DFT results

Co3FeNb2O9 [P-3] was studied in r2SCAN+rVV10, where its largest atomic moment equals 3.54 μB, its magnetisation equals 0.07 T and its lead of parallel spins over the best other order equals -1 meV per magnetic atom.
Within DFT-r2SCAN, Fe3Ge4As3 [Im-3m] is found to have a formation energy of 0.1 eV/atom.
Within DFT-r2SCAN, a KPt3Ga4(001) slab [P4/mmm] is found to have a surface energy of 0.6 J/m2.
Within DFT-r2SCAN, a CsSrRu4As4(001) slab [P4/nmm] (same orientation, cut at a different position) is found to have a surface energy of 0.5 J/m2.